Q: What does r²SCAN+rVV10 give for a Si atom (in a molecule with no bond to the surface; bonded to N and 3 C; one of 2 alike) of intact adsorbed SiMe3(NHSiMe3) on Si(100)-(2×1) with one OH and one H coadsorbed on each dimer in a non-alternating arrangement along the row (adsorption density 0.85 nm⁻²) (remark: the surface is metastable, as it has a lower form)?
A: The bonded Si–N distance is 1.76 Å, the shortest Si-C bond distance is 1.86 Å, the largest bond length d(Si–C) is 1.87 Å and the height relative to the topmost heavy atom of the surface before adsorption is 2.5 Å.

Task: estimate the HSE06 at r²SCAN's lattice result for the complex formed by a Si atom occupying a Ga lattice site and a N atom occupying an As lattice site in zincblende GaAs (space group F-43m) (Cs geometry, charge q = -1).
Answer: length of the Si–N bond at the defect center in a supercell of 64 lattice sites with single-k-point sampling 1.720 Å